1. SnSi3 (space group P-3m1, #164), neutral Sn vacancy defect, 32-atom supercell, Sn-rich conditions: r2SCAN (remark: doubtful: it includes the strain energy of another functional's geometry) E_f 1.68 eV